First-principles data

1. Th2Cu2In (space group Cmmm): DFT-PBEsol net spin moment 0.0 μ_B/atom
2. Sr4HfSn5O16 (space group Cm): r²SCANh net spin moment 0.0 μ_B/atom
3. AgCu₂PS₄ (space group Pmn2₁, no. 31): DFT-r2SCAN net spin moment 0.0 μ_B/atom
4. Zn₃₂O₁₅Se₁₆S (space group I4̄, no. 82): r²SCANh net spin moment 0.0 μ_B/atom
5. La₆Cu₆O₁₇ (space group C2/m, no. 12): r²SCAN+rVV10 net spin moment 0.0 μ_B/atom
6. rock-salt DyP: DFT-r2SCAN (remark: 4f moments left out) net spin moment 0.0 μ_B/atom
7. In₅P₃S₃ (space group Pmm2, no. 25): r²SCAN+rVV10 net spin moment 0.0 μ_B/atom
8. U₃NbC₄ (space group Pm3̄m, no. 221): optB86b-vdW net spin moment 0.0 μ_B/atom
9. Sc₃CO₂ (space group Immm, no. 71): DFT-r2SCAN net spin moment 0.0 μ_B/atom
10. AgMg₂AlTe₄ (space group I4̄2m, no. 121): HSE06+D3 net spin moment 0.0 μ_B/atom
11. LiSCN (space group Pnma, no. 62): DFT-HSE06 net spin moment 0.0 μ_B/atom
12. Ag8Mg3Ga4WF28 (space group Pm): DFT-r2SCAN net spin moment 0.0 μ_B/atom
13. BaCrO₄ (space group I4₁/a, no. 88): DFT-r2SCAN net spin moment 0.0 μ_B/atom
14. rhombohedral Al₄C₃: DFT-r2SCAN net spin moment 0.0 μ_B/atom
15. SrZn₃Ga (space group I4mm, no. 107): DFT-PBEsol net spin moment 0.0 μ_B/atom
16. K2NaAlP2 (space group Ibam): r²SCAN+rVV10 net spin moment 0.0 μ_B/atom